Computed values

Sn3PbO6 (R3); DFT (PBEsol); effective mass of electrons: 2.39 m_e
YScIn$_{2}$N$_{4}$ (R$\bar{3}$m, rhombohedral); SCAN+rVV10 (remark: doubtful); effective mass of electrons: 0.22 m_e
Cs$_{2}$Na$_{2}$OAt$_{2}$ (I4/mmm, tetragonal); HSE06 hybrid DFT; effective mass of electrons: 0.28 m_e
KSr$_{2}$SbO (P4/mmm, tetragonal); r2SCAN meta-GGA; effective mass of electrons: 0.19 m_e
MgHg$_{5}$S$_{5}$Se (Cm, monoclinic); MVS; effective mass of electrons: 0.13 m_e
half-Heusler NaCdAs; HSEsol (remark: doubtful: the gap is so narrow that the bands may be inverted); effective mass of electrons: 0.02 m_e
NaCuS (P-6m2); r2SCAN meta-GGA; effective mass of electrons: 0.15 m_e
MgCd4Se5 (I-4); DFT-LDA; effective mass of electrons: 0.07 m_e
Na$_{2}$LaBiSeS$_{3}$ (Pm, monoclinic); DFT (PBEsol) (remark: doubtful); effective mass of electrons: 0.38 m_e
BaSr4Te5 (C2/m); DFT (PBEsol) (remark: doubtful); effective mass of electrons: 0.34 m_e
Rb$_{2}$LiRhBr$_{6}$ (P$\bar{3}$m1, trigonal); TASK (remark: doubtful); effective mass of electrons: 1.43 m_e
Li$_{5}$AgSb$_{2}$O$_{8}$ (P$\bar{4}$, tetragonal); HSE06 hybrid DFT; effective mass of electrons: 0.45 m_e
SrPbSn2O6 (Imm2); DFT (PBEsol); effective mass of electrons: 0.59 m_e
ordered Al$_{2}$Sn$_{0.5}$Si$_{0.5}$Se (I$\bar{4}$, tetragonal); r2SCAN meta-GGA; effective mass of electrons: 0.36 m_e
LaY3In4S12 (Pm); DFT (PBEsol); effective mass of electrons: 0.64 m_e
InAl$_{2}$P$_{2}$As (I$\bar{4}$m2, tetragonal); DFT (PBEsol) (remark: doubtful); effective mass of electrons: 0.33 m_e
MgAs$_{2}$O$_{6}$ (C2/m, monoclinic); N12; effective mass of electrons: 0.48 m_e
RbK2TeF (P4/mmm); DFT (PBEsol); effective mass of electrons: 0.26 m_e
Sr$_{2}$As$_{2}$O$_{2}$TeSe$_{2}$ (C2/m, monoclinic); r2SCAN+D3(BJ) (remark: doubtful); effective mass of electrons: 0.26 m_e
NaSr$_{2}$SbO (P4/mmm, tetragonal); DFT-LDA; effective mass of electrons: 0.13 m_e
CdZrN$_{2}$ (R$\bar{3}$m, rhombohedral); HSE06 hybrid DFT; effective mass of electrons: 0.77 m_e
AgGa$_{2}$AsSe$_{2}$ (I$\bar{4}$m2, tetragonal); HSE06 hybrid DFT; effective mass of electrons: 0.09 m_e
Al$_{3}$P$_{2}$As (P3m1, trigonal); WC; effective mass of electrons: 0.32 m_e
Sr$_{4}$GeS$_{5}$ (I4, tetragonal); optB88-vdW (remark: doubtful); effective mass of electrons: 0.44 m_e
Mg3BN3 (P4/mmm); HSE06 hybrid DFT; effective mass of electrons: 0.32 m_e
Ca$_{6}$SnPbNF (F$\bar{4}$3m, cubic); mBEEF; effective mass of electrons: 0.10 m_e
BaAlSiN$_{3}$ (P2$_{1}$, monoclinic); r2SCAN meta-GGA; effective mass of electrons: 0.54 m_e
ZnGa$_{2}$SnN$_{4}$ (Pmm2, orthorhombic); r2SCAN meta-GGA (remark: doubtful: the gap is so narrow that the bands may be inverted); effective mass of electrons: 0.08 m_e
SnHgS$_{2}$ (R3m, rhombohedral); GLLB-SC; effective mass of electrons: 0.20 m_e
LiSr$_{2}$PO (P4/mmm, tetragonal); r2SCAN meta-GGA; effective mass of electrons: 0.23 m_e
MgAg$_{2}$SnS$_{4}$ (P$\bar{4}$2m, tetragonal); DFT (PBEsol); effective mass of electrons: 0.12 m_e
Y4N2S2Se (C2/m); DFT (PBEsol); effective mass of electrons: 1.01 m_e